First-principles data

With DFT-r2SCAN, we obtain for CuInO3 (P6_3/mmc) a mass density of 6.66 g cm⁻³, a formation energy ΔEcp relative to the most competing phases of 58 meV/atom and a DOS at EF of 0.30 per eV per atom.
With r²SCANh, we obtain for CdAl12Sn5O24 (P1) an atomic volume of 15 Å³ per atom.
Calculations on Li2O (Fm-3m) (ion: Li, by: vacancy, directions: 3) with HSE06 (on a learned potential's structures, which DFT didn't relax again where its forces were small, with any size correction from that potential's own relaxations, and in HSEsol's lattice) yield a Li vacancy migration barrier for 3D diffusion (HSE06) of 0.29 eV.
Calculations on the (121) surface of Cu3Al (Pmmn) with DFT-r2SCAN yield a WF of 4.8 eV.
With DFT-HSE06, we obtain for Ag3BeAlSi4O12 (Cc) a ΔEf of -2.3 eV/atom.
With derived from HSE06, and from the study of doping limits (r²SCAN+rVV10, against HSE06's band edges), we obtain for CuMg2AlTe4 (Pc) a width of the Fermi-level window between the doping limits of 0.78 eV.
With r²SCAN+rVV10, against HSE06's band edges, we obtain for interstitial Cl in MgAl2SiO6 (R3) a donor ionisation energy (EC − ED) of 4.13 eV, an acceptor transition level relative to the valence band maximum of 4.07 eV and a deepest defect level measured from the nearest band edge of 3.87 eV.
With DFT-r2SCAN, we obtain for a (103)-oriented surface of LaCuSb2 (P4/nmm) a WF of 3.9 eV.
With an optimally tuned hybrid (PBE-based), we obtain for Mg8Be8Sn16BiP31 (P1) a tuned short-range Fock exchange fraction α of 23.4 % and a position variance ⟨r²⟩ − ⟨r⟩² of the tuning Wannier function of 3.02 Å².
With DFT-r2SCAN, we obtain for Gd3AlS6 (Cmc2_1) a bulk modulus B0 of 68 GPa.
Calculations on K2AlH5 (P4/mmm) with HSEsol yield a calculated lowest direct bandgap of 3.60 eV, a mass density of 1.52 g cm⁻³ and a formation energy ΔEcp relative to the most competing phases of -26 meV/atom.
Calculations on Be4ZrN4 (P4/nbm) with DFT-r2SCAN yield a bulk modulus B0 of 188 GPa.
Calculations on Tl2NbV5O16 (P2_1/m) (metal: Na) with DFT-r2SCAN yield a cathodic limit vs. Na of 3.01 V and a gravimetric sodium storage capacity in the initial reduction step of 32 mAh/g.
Calculations on an In substitutional on Cd (InCd) in CuCd2GaS4 (P2) with a hydrogen-like model (on r²SCAN's band mass) (remark: a hydrogen-like estimate) yield a dopant donor level below the CBM of 0.02 eV and a deepest defect level measured from the nearest band edge of 0.02 eV.
With DFT-r2SCAN, we obtain for Fe3Al2Si3O12 garnet a mass density of 4.33 g cm⁻³, a formation energy ΔEcp relative to the most competing phases of 61 meV/atom and an atomisation energy per atom of 6.02 eV/atom. When it is measured, the density is 4.25 g/cm³ (almandite (garnet), printed as specific gravity).
With DFT-r2SCAN, we obtain for a He interstitial defect (He_i) in Eu6ClF13 (P3) a binding energy Eb of one inserted He atom of -0.05 eV, a volume change on inserting one He atom of 2.2 Å3 and a change in total magnetic moment of the cell on adding one He atom of 0.00 Bohr magnetons.
Calculations on CsIr10Zn4Al4As2 (P4/mmm) with DFT-r2SCAN yield an elastic shear modulus of 67 GPa and a Young's modulus (Y) of 165 GPa.
With DFT-r2SCAN, we obtain for Fe3Co7 (P4/mmm) a mass density of 8.58 g cm⁻³, a formation energy ΔEcp relative to the most competing phases of 12 meV/atom, an atomisation energy per atom of 4.83 eV/atom and a DOS at EF of 0.78 per eV per atom.
With DFT-PBEsol, we obtain for Bi2MgO4 (P4/ncc) a ΔEf of -1.6 eV/atom.
With DFT-r2SCAN, we obtain for HfS3 (P21/m) a r2SCAN-calculated ε_inf of 6.80.
Calculations on Ni(HNO3)(NO3)2 (Pc) with r²SCAN+U+rVV10 yield a bulk modulus B0 of 23 GPa.
Calculations on tetragonal Bi4Ti3O12 with DFT-HSE06 yield a ΔEf of -2.1 eV/atom.
With r²SCAN+U, we obtain for NiTiTeO6 (P-31c) an elastic shear modulus of 72 GPa and a Young's modulus (Y) of 185 GPa.
With DFT-r2SCAN, we obtain for CuAlSi2P4 (I-4) a ΔEf of -0.4 eV/atom.